Simulation summary

Q: What does DFT (r2SCAN) give for Ni5AlP in P4/mmm?
A: The density ρ is 7.37 g cm⁻³, the energy relative to competing phases is 124 meV/atom, the crystal binding energy relative to isolated atoms is 4.73 eV atom⁻¹ and the DOS(EF) is 0.26 per eV per atom.

Q: What does optB86b-vdW give for CaSnSe2 in Cmcm?
A: The density ρ is 4.99 g cm⁻³ and the energy relative to competing phases is 50 meV/atom.

Q: What does DFT (r2SCAN) give for Ta4Rh9Pt7 in Pmm2?
A: The density ρ is 16.86 g cm⁻³, the energy relative to competing phases is 6 meV/atom, the crystal binding energy relative to isolated atoms is 6.63 eV atom⁻¹ and the DOS(EF) is 0.74 per eV per atom.

Task: estimate the DFT (r2SCAN) result for In2Ti4N3 in R-3m (no spin).
Answer: density ρ 6.49 g cm⁻³, crystal binding energy relative to isolated atoms 5.59 eV atom⁻¹ and DOS(EF) 0.37 per eV per atom

Q: What does DFT (r2SCAN) give for manganese(II) oxide in P42/mnm?
A: The density ρ is 4.36 g cm⁻³, the energy relative to competing phases is 34 meV/atom and the crystal binding energy relative to isolated atoms is 4.90 eV atom⁻¹.
When MnO (Fm-3m) is measured, the density is 5.39 g/cm³ (single crystal, 298 K). When MnO (rock-salt, Fm-3m) is measured, the cohesive energy is 4.75 eV per atom.

Task: estimate the r2SCAN+U result for chromium(III) arsenite in Pnma.
Answer: density ρ 5.50 g cm⁻³ and energy relative to competing phases 139 meV/atom

Task: estimate the r2SCANh result for Zn7AuTa16O48 in C2/m.
Answer: density ρ 8.64 g cm⁻³ and energy relative to competing phases 29 meV/atom

Task: estimate the DFT (r2SCAN) result for UPt6Al in Cmmm.
Answer: density ρ 18.24 g cm⁻³, energy relative to competing phases 52 meV/atom, crystal binding energy relative to isolated atoms 6.15 eV atom⁻¹ and DOS(EF) 0.55 per eV per atom

Task: estimate the r2SCAN+rVV10 result for Cs2F in P-4m2.
Answer: density ρ 2.67 g cm⁻³, crystal binding energy relative to isolated atoms 2.65 eV atom⁻¹ and DOS(EF) 0.447 per eV per atom

Q: What does DFT (r2SCAN) give for LiScCo2Sn2 in P-3m1?
A: The density ρ is 6.48 g cm⁻³, the energy relative to competing phases is 114 meV/atom, the crystal binding energy relative to isolated atoms is 3.83 eV atom⁻¹ and the DOS(EF) is 0.33 per eV per atom.

Task: estimate the r2SCAN+D4 result for NbSb2O5Cl in P-1.
Answer: density ρ 5.29 g cm⁻³ and energy relative to competing phases 41 meV/atom

Q: What does r2SCAN0 give for Ba24HgZr5O36 in P-3?
A: The density ρ is 6.27 g cm⁻³.